Calculated properties

Calculations on Ga2Cu2Te3Se (space group C2) with r²SCAN+SOC yield a valence-band split-off energy of 0.45 eV, a VB spin splitting of 5 meV, a k-linear spin-splitting coefficient of the valence band of 0.43 eV Å, an energy separation of the spin-split conduction bands of 10 meV and a conduction-band spin-splitting constant α of 0.66 eV Å.

Calculations on Be2SeS (space group I-42d) with r²SCAN+SOC yield a valence-band split-off energy of 0.28 eV, a VB spin splitting of 0.00 meV and an energy separation of the spin-split conduction bands of 0.00 meV.

Calculations on AlPTe4 (space group P-42c) with r²SCAN+SOC yield a valence-band split-off energy of 0.26 eV, a VB spin splitting of 28 meV, a k-linear spin-splitting coefficient of the valence band of 0.37 eV Å, an energy separation of the spin-split conduction bands of 0.00 meV and a conduction-band spin-splitting constant α of 0.13 eV Å.

With r²SCAN+SOC, we obtain for SnZnLi2S4 (space group Pc) a valence-band split-off energy of 0.071 eV, a VB spin splitting of 0.00 meV and an energy separation of the spin-split conduction bands of 0.00 meV.

Calculations on ZnCdSi2P4 (space group I-4) with r²SCAN+SOC yield a valence-band split-off energy of 0.067 eV, a VB spin splitting of 1 meV, a k-linear spin-splitting coefficient of the valence band of 0.07 eV Å, an energy separation of the spin-split conduction bands of 0.00 meV and a conduction-band spin-splitting constant α of 0.05 eV Å.

With r²SCAN+SOC, we obtain for Ge7Si9 (space group P1) a valence-band split-off energy of 0.16 eV, a VB spin splitting of 0.00 meV and an energy separation of the spin-split conduction bands of 0.00 meV.

With r²SCAN+SOC, we obtain for PbFCl-type barium fluoride bromide a valence-band split-off energy of 0.53 eV, a VB spin splitting of 0.00 meV, a k-linear spin-splitting coefficient of the valence band of 0.00 eV Å, an energy separation of the spin-split conduction bands of 0.00 meV and a conduction-band spin-splitting constant α of 0.00 eV Å.

With r²SCAN+SOC, we obtain for In2SiTe (space group I-42d) a valence-band split-off energy of 0.40 eV, a VB spin splitting of 0.00 meV, a k-linear spin-splitting coefficient of the valence band of 0.20 eV Å, an energy separation of the spin-split conduction bands of 0.00 meV and a conduction-band spin-splitting constant α of 0.20 eV Å.

Calculations on ScSeI (space group Pmmn) with r²SCAN+SOC yield a valence-band split-off energy of 0.74 eV, a VB spin splitting of 0.00 meV, a k-linear spin-splitting coefficient of the valence band of 0.00 eV Å, an energy separation of the spin-split conduction bands of 0.00 meV and a conduction-band spin-splitting constant α of 0.00 eV Å.

With r²SCAN+SOC, we obtain for YSBr (space group Pmmn) a valence-band split-off energy of 0.17 eV, a VB spin splitting of 0.00 meV, a k-linear spin-splitting coefficient of the valence band of 0.00 eV Å, an energy separation of the spin-split conduction bands of 0.00 meV and a conduction-band spin-splitting constant α of 0.00 eV Å.

With r²SCAN+SOC, we obtain for RhBaNaH6 (space group F-43m) a valence-band split-off energy of 0.20 eV, a VB spin splitting of 170 meV and an energy separation of the spin-split conduction bands of 0.00 meV.

With r²SCAN+SOC, we obtain for Cs4Y3ScSe8 (space group R-3m) a valence-band split-off energy of 0.41 eV, a VB spin splitting of 0.00 meV, a k-linear spin-splitting coefficient of the valence band of 0.00 eV Å, an energy separation of the spin-split conduction bands of 0.00 meV and a conduction-band spin-splitting constant α of 0.00 eV Å.

With r²SCAN+SOC, we obtain for FeMnTaGe (space group F-43m) a valence-band split-off energy of 0.063 eV, a VB spin splitting of 0.00 meV and an energy separation of the spin-split conduction bands of 0.00 meV.

Calculations on ZrAg3RbSe4 (space group P-43m) with r²SCAN+SOC yield a valence-band split-off energy of 0.053 eV, a VB spin splitting of 0.00 meV and an energy separation of the spin-split conduction bands of 0.00 meV.

With r²SCAN+SOC, we obtain for magnesium hexafluorogermanate (space group Fm-3m) a valence-band split-off energy of 0.034 eV, a VB spin splitting of 0.00 meV, a k-linear spin-splitting coefficient of the valence band of 0.00 eV Å, an energy separation of the spin-split conduction bands of 0.00 meV and a conduction-band spin-splitting constant α of 0.00 eV Å.

Calculations on Sr2MgMoO6 (space group Fm-3m) with r²SCAN+SOC yield a valence-band split-off energy of 0.018 eV, a VB spin splitting of 0.00 meV, a k-linear spin-splitting coefficient of the valence band of 0.00 eV Å, an energy separation of the spin-split conduction bands of 0.00 meV and a conduction-band spin-splitting constant α of 0.00 eV Å.

Calculations on RhKCs2H6 (space group Fm-3m) with r²SCAN+SOC yield a valence-band split-off energy of 0.19 eV, a VB spin splitting of 0.00 meV, a k-linear spin-splitting coefficient of the valence band of 0.00 eV Å, an energy separation of the spin-split conduction bands of 0.00 meV and a conduction-band spin-splitting constant α of 0.00 eV Å.

Calculations on AgInTeSe (space group Cc) with r²SCAN+SOC yield a valence-band split-off energy of 0.43 eV, a VB spin splitting of 11 meV, a k-linear spin-splitting coefficient of the valence band of 0.71 eV Å, an energy separation of the spin-split conduction bands of 10 meV and a conduction-band spin-splitting constant α of 0.87 eV Å.

With r²SCAN+SOC, we obtain for ZnMgSe2 (space group Pmc21) a valence-band split-off energy of 0.37 eV, a VB spin splitting of 0.00 meV and an energy separation of the spin-split conduction bands of 0.00 meV.

Calculations on Cu2SrSe2 (space group P-3m1) with r²SCAN+SOC yield a valence-band split-off energy of 0.14 eV, a VB spin splitting of 0.00 meV, a k-linear spin-splitting coefficient of the valence band of 0.00 eV Å, an energy separation of the spin-split conduction bands of 0.00 meV and a conduction-band spin-splitting constant α of 0.00 eV Å.

Calculations on TiRu2Si (space group Fm-3m) with r²SCAN+SOC yield a valence-band split-off energy of 0.082 eV, a VB spin splitting of 0.00 meV, a k-linear spin-splitting coefficient of the valence band of 0.00 eV Å, an energy separation of the spin-split conduction bands of 0.00 meV and a conduction-band spin-splitting constant α of 0.00 eV Å.

Calculations on AlGaAsP (space group R3m) with r²SCAN+SOC yield a valence-band split-off energy of 0.21 eV, a VB spin splitting of 0.00 meV and an energy separation of the spin-split conduction bands of 0.00 meV.

Calculations on CdHg2SeS2 (space group Cmc21) with r²SCAN+SOC yield a valence-band split-off energy of 0.051 eV, a VB spin splitting of 0.00 meV, a k-linear spin-splitting coefficient of the valence band of 0.13 eV Å, an energy separation of the spin-split conduction bands of 0.00 meV and a conduction-band spin-splitting constant α of 0.45 eV Å.

Calculations on AlInAg2Se4 (space group I-4) with r²SCAN+SOC yield a valence-band split-off energy of 0.20 eV, a VB spin splitting of 27 meV, a k-linear spin-splitting coefficient of the valence band of 0.30 eV Å and an energy separation of the spin-split conduction bands of 0.00 meV.